hexagonal GaB$_{5}$N$_{4}$P$_{2}$ (space group P$\bar{6}$m2) by r2SCAN+rVV10 -> density 2.690 g/cm³, mean distance to the nearest neighbour 1.687 Å, lattice constant a 2.894 Å, lattice constant c 20.58 Å, mean distance from the Ga site to its 3 nearest neighbours 1.671 Å
tetragonal Ti$_{7}$Cr (space group I4/mmm) by r2SCAN -> density 4.928 g/cm³, mean distance to the nearest neighbour 2.718 Å, lattice constant a 4.467 Å, lattice constant c 13.07 Å, mean distance from the Ti site to its first shell of neighbours 2.908 Å
trigonal NbMoSiC$_{3}$ (space group P3m1) by r2SCAN -> density 5.593 g/cm³, mean distance to the nearest neighbour 1.976 Å, lattice constant a 3.319 Å, lattice constant c 15.74 Å, mean distance from the Nb site to its 4 nearest neighbours 2.083 Å
La2RhPdB2N2 (space group C2) by r2SCAN -> density 7.822 g/cm³, mean distance to the nearest neighbour 1.904 Å, lattice constant a 5.481 Å, lattice constant b 16.43 Å, lattice constant c 7.593 Å, β of the conventional cell 90.02 °
monoclinic Ba$_{4}$Al$_{2}$Ge$_{2}$AsP (space group Pm) by r2SCAN -> density 4.234 g/cm³, mean distance to the nearest neighbour 2.706 Å, lattice constant b 4.393 Å, lattice constant c 9.955 Å, β of the conventional cell 107.0 °, mean distance from the Ba site to its first shell of neighbours 3.475 Å
trigonal MgCdS$_{2}$ (space group P3m1) by HSE06 -> density 3.461 g/cm³, mean distance to the nearest neighbour 2.477 Å
trigonal Ga$_{4}$N$_{2}$PAs (space group P3m1) by r2SCAN -> density 5.301 g/cm³, mean distance to the nearest neighbour 2.082 Å, lattice constant a 3.549 Å, lattice constant c 11.85 Å
tetragonal Ru$_{5}$CuGa$_{4}$ (space group P4/mmm) by PBEsol -> density 10.62 g/cm³, mean distance to the nearest neighbour 2.579 Å, lattice constant a 2.989 Å, lattice constant c 14.84 Å, mean distance from the Ru site to its first shell of neighbours 2.676 Å
Ca3Hg2As4 (space group C2/m) by r2SCAN -> density 6.299 g/cm³, mean distance to the nearest neighbour 2.762 Å, lattice constant a 15.77 Å, lattice constant b 4.392 Å, lattice constant c 6.786 Å, β of the conventional cell 112.9 °
Cr2Ga2SeS5 (space group Cm), spins alternating (001) planes by r2SCAN+rVV10 -> density 4.056 g/cm³, mean distance to the nearest neighbour 2.313 Å
tetragonal NiRuAl$_{3}$ (space group I4mm) by r2SCAN -> density 6.127 g/cm³, mean distance to the nearest neighbour 2.510 Å
trigonal Ba$_{3}$Nb$_{2}$HfO$_{9}$ (space group P$\bar{3}$m1) by r2SCAN -> density 7.281 g/cm³, mean distance to the nearest neighbour 2.224 Å, lattice constant a 5.829 Å, lattice constant c 7.134 Å, mean distance from the Hf site to its 6 nearest neighbours 2.083 Å
orthorhombic Sc$_{2}$ZrNiCu$_{2}$Ga$_{3}$ (space group Ima2) by r2SCAN -> density 6.692 g/cm³, mean distance to the nearest neighbour 2.588 Å, lattice constant a 6.941 Å, lattice constant b 11.92 Å, lattice constant c 6.912 Å
hexagonal HfSTe (space group P$\bar{6}$m2) by r2SCAN+rVV10 -> density 7.188 g/cm³, mean distance to the nearest neighbour 2.732 Å, lattice constant a 3.675 Å, lattice constant c 13.36 Å, mean distance from the Hf site to its 6 nearest neighbours 2.732 Å
tetragonal NbMoCo (space group I4mm) by PBEsol -> density 9.664 g/cm³, mean distance to the nearest neighbour 2.591 Å, lattice constant a 2.675 Å, lattice constant c 11.90 Å, mean distance from the Nb site to its 11 nearest neighbours 2.768 Å
monoclinic Ti$_{4}$SeS$_{3}$Te$_{4}$ (space group Cm) by r2SCAN+D3(BJ) -> density 5.142 g/cm³, mean distance to the nearest neighbour 2.539 Å, lattice constant a 12.47 Å, lattice constant b 7.042 Å, lattice constant c 8.611 Å, β of the conventional cell 131.5 °
monoclinic RuTeCl (space group C2/m) by r2SCAN+rVV10 -> density 6.629 g/cm³, mean distance to the nearest neighbour 2.460 Å, lattice constant a 11.70 Å, lattice constant b 3.795 Å, lattice constant c 6.633 Å, β of the conventional cell 116.0 °
monoclinic NbSBr$_{2}$ (space group C2) by HSE06+D3 -> density 4.386 g/cm³, mean distance to the nearest neighbour 2.381 Å, lattice constant a 13.07 Å, lattice constant b 4.915 Å, lattice constant c 6.994 Å, β of the conventional cell 106.3 °
trigonal Nb$_{3}$MoSe$_{2}$Te$_{6}$ (space group P3m1) by r2SCAN+rVV10 -> density 7.020 g/cm³, mean distance to the nearest neighbour 2.733 Å, lattice constant a 3.591 Å, lattice constant c 27.49 Å, mean distance from the Nb site to its 6 nearest neighbours 2.735 Å
monoclinic PbN3I (space group P2_1/m) by r2SCAN -> density 6.016 g/cm³, mean distance to the nearest neighbour 1.892 Å, lattice constant a 5.824 Å, lattice constant b 4.596 Å, lattice constant c 8.008 Å, β of the conventional cell 104.4 °
rhombohedral TiBi$_{2}$ScO$_{6}$ (space group R3) by PBEsol -> density 7.959 g/cm³, mean distance to the nearest neighbour 2.074 Å, lattice constant a 5.742 Å, lattice constant c 13.30 Å, mean distance from the Sc site to its 6 nearest neighbours 2.107 Å
orthorhombic Ta$_{2}$SiGe (space group Pmc2$_{1}$) by PBEsol -> density 12.15 g/cm³, mean distance to the nearest neighbour 2.579 Å, lattice constant a 4.099 Å, lattice constant b 4.956 Å, lattice constant c 6.224 Å, mean distance from the Ta site to its 7 nearest neighbours 2.664 Å
orthorhombic Be$_{2}$C$_{3}$ (space group Pnnm) by HSE06 -> density 2.213 g/cm³, mean distance to the nearest neighbour 1.508 Å, lattice constant a 4.752 Å, lattice constant b 5.442 Å, lattice constant c 3.137 Å, mean distance from the Be site to its 5 nearest neighbours 1.956 Å
rock salt CdO, [001] axis strained uniaxially by +1.5% by r2SCAN -> density 8.045 g/cm³, mean distance to the nearest neighbour 2.351 Å, shortest distance from Cd to its first shell of neighbours 2.351 Å, longest distance from Cd to its first shell of neighbours 2.398 Å, mean transverse strain -0.466 %; vs experiment: unstrained CdO (cubic, Fm-3m): density 8150 kg/m³, or 8.15 g/cm³ (298 K)
tetragonal MnFe$_{8}$Ru$_{3}$Pd$_{4}$ (space group P4mm) by PBEsol (remark: doubtful) -> density 10.37 g/cm³, mean distance to the nearest neighbour 2.553 Å, lattice constant a 2.599 Å, lattice constant c 29.20 Å, mean distance from the Ru site to its first shell of neighbours 2.593 Å
trigonal La$_{2}$Au$_{6}$Zn (space group P$\bar{3}$m1) by r2SCAN -> density 12.99 g/cm³, mean distance to the nearest neighbour 2.743 Å, lattice constant a 6.372 Å, lattice constant c 5.542 Å, mean distance from the Zn site to its 6 nearest neighbours 2.617 Å
trigonal Tl$_{2}$LiTiCl$_{6}$ (space group P$\bar{3}$m1) by HSE06 -> density 4.179 g/cm³, mean distance to the nearest neighbour 2.617 Å, lattice constant a 7.120 Å, lattice constant c 6.121 Å, mean distance from the Tl site to its 9 nearest neighbours 3.493 Å
cubic Ba$_{2}$PtCuZn$_{6}$ (space group Fm$\bar{3}$m) by r2SCAN -> density 6.830 g/cm³, mean distance to the nearest neighbour 2.583 Å, lattice constant a 9.655 Å, mean distance from the Cu site to its 6 nearest neighbours 2.362 Å
trigonal YZrSbO$_{6}$ (space group P312) by PBEsol -> density 5.549 g/cm³, mean distance to the nearest neighbour 2.046 Å, lattice constant a 5.354 Å, lattice constant c 4.796 Å, mean distance from the Y site to its 6 nearest neighbours 2.298 Å
vacancy-ordered double perovskite Cs$_{2}$TeCl$_{6}$ by HSE06 -> density 3.264 g/cm³, mean distance to the nearest neighbour 2.818 Å, lattice constant a 10.72 Å, mean distance from the Cl site to its first shell of neighbours 2.539 Å; vs experiment: density 3.51 g/cm³ (cubic), a = 10.47 Å (K2PtCl6 type (J1_1))
Hf4Pd4TlInSb2 (space group I-4) by r2SCAN -> density 11.15 g/cm³, mean distance to the nearest neighbour 2.724 Å, lattice constant a 6.318 Å, lattice constant c 12.70 Å, mean distance from the Pd site to its 8 nearest neighbours 2.741 Å
TiPtS2Te2 (space group P2/m) by rev-vdW-DF2 -> density 6.782 g/cm³, mean distance to the nearest neighbour 2.530 Å, lattice constant a 6.060 Å, lattice constant b 3.547 Å, lattice constant c 6.613 Å, β of the conventional cell 104.4 °